DFT results

Formula, Case, Method, Remark, Result
gaseous Mo(CO)⁻, anion of: carbonylmolybdenum, ωB97M-V//ωB97X-D3(BJ), a ground state's spin is unsure; spin-contaminated, spin multiplicity of the ground state 4
gaseous MoO2(OH)⁺, cation of: hydroxodioxomolybdenum, ωB97M-V//ωB97X-D3(BJ), -, spin multiplicity of the ground state 1
gaseous Te(NMe2)⁺, cation of: (dimethylamido)tellurium, ωB97M-V//ωB97X-D3(BJ), spin-contaminated, spin multiplicity of the ground state 1
gaseous RuFCl3, name: trichlorofluororuthenium, ωB97M-V//ωB97X-D3(BJ), a ground state's spin is unsure, spin multiplicity of the ground state 1
gaseous ZrCl⁻, anion of: zirconium monochloride, ωB97M-V//ωB97X-D3(BJ), -, spin multiplicity of the ground state 3
gaseous Co(SiH3)(CO)2⁺, "rearranged, cation of: dicarbonyl(silyl)cobalt", ωB97M-V//ωB97X-D3(BJ), -, spin multiplicity of the ground state 2
gaseous NiF3⁺, cation of: nickel trifluoride, ωB97M-V//ωB97X-D3(BJ), a ground state's spin is unsure, spin multiplicity of the ground state 5
gaseous Mo(NtBu)Cl⁻, anion of: (tert-butylimido)chloromolybdenum, ωB97M-V//ωB97X-D3(BJ), -, spin multiplicity of the ground state 3
gaseous InH(NH2)⁻, anion of: amidohydridoindium, ωB97M-V//ωB97X-D3(BJ), a structure keeps a stray imaginary mode, spin multiplicity of the ground state 1
gaseous Ni(NH2NH)Cl, -, ωB97M-V//ωB97X-D3(BJ), a ground state's spin is unsure, ground-state spin multiplicity 3
gaseous TiI3, -, ωB97M-V//ωB97X-D3(BJ), -, ground-state spin multiplicity 2
gaseous CoCl3⁺, "rearranged, cation of: cobalt trichloride", ωB97M-V//ωB97X-D3(BJ), -, spin multiplicity of the ground state 4
gaseous GeMe(CF3), name: methyl(trifluoromethyl)germanium, ωB97M-V//ωB97X-D3(BJ), -, spin multiplicity of the ground state 1
gaseous FeCl2, -, ωB97M-V//PBE0-D3(BJ), -, ground-state spin multiplicity 5
gaseous RhH2F, name: fluorodihydridorhodium, ωB97M-V//ωB97X-D3(BJ), "a species has a lower, rearranged form", spin multiplicity of the ground state 1
gaseous Si(CH2)(CH3)(N(CH3)2)2, -, ωB97M-V//ωB97X-D3(BJ), -, ground-state spin multiplicity 2
gaseous AlH(NMe2)⁺, cation of: (dimethylamido)hydridoaluminium, ωB97M-V//ωB97X-D3(BJ), -, spin multiplicity of the ground state 1
gaseous IrMeCl2, name: dichloro(methyl)iridium, ωB97M-V//ωB97X-D3(BJ), -, spin multiplicity of the ground state 3
gaseous PdS, name: palladium monosulfide, ωB97M-V//ωB97X-D3(BJ), -, spin multiplicity of the ground state 3
gaseous MoCp2F2⁻, "rearranged, anion of: bis(cyclopentadienyl)difluoromolybdenum", ωB97M-V//ωB97X-D3(BJ), -, spin multiplicity of the ground state 4
gaseous MoCl3⁺, cation of: molybdenum trichloride, ωB97M-V//ωB97X-D3(BJ), -, spin multiplicity of the ground state 3
gaseous Cu(hfac)2(NMe3), hfac: hexafluoroacetylacetonato, ωB97M-V//PBE0-D3(BJ), -, ground-state spin multiplicity 2
gaseous AuF⁺, cation of: gold monofluoride, ωB97M-V//ωB97X-D3(BJ), -, spin multiplicity of the ground state 2
gaseous SbOBr, name: bromooxoantimony, ωB97M-V//ωB97X-D3(BJ), -, spin multiplicity of the ground state 1
gaseous TiCpMe, name: (cyclopentadienyl)(methyl)titanium, ωB97M-V//ωB97X-D3(BJ), -, spin multiplicity of the ground state 3
gaseous Zr(SH)3⁺, cation of: tris(sulfanyl)zirconium, ωB97M-V//ωB97X-D3(BJ), -, spin multiplicity of the ground state 1
gaseous FeCl2(CO)4⁺, cation of: tetracarbonyldichloroiron, ωB97M-V//ωB97X-D3(BJ), -, spin multiplicity of the ground state 2
gaseous Co(thd)2, "thd: 2,2,6,6-tetramethyl-3,5-heptanedionato", ωB97M-V//PBE0-D3(BJ), -, ground-state spin multiplicity 4
gaseous CH3⁻, anion of: methyl radical, ωB97M-V//ωB97X-D3(BJ), -, spin multiplicity of the ground state 1
gaseous NbCl3, name: niobium trichloride, ωB97M-V//ωB97X-D3(BJ), -, spin multiplicity of the ground state 3
gaseous RhCp(C2H4), name: (cyclopentadienyl)(ethylene)rhodium, ωB97M-V//ωB97X-D3(BJ), -, spin multiplicity of the ground state 1
gaseous InBr, -, ωB97M-V//PBE0-D3(BJ), -, ground-state spin multiplicity 1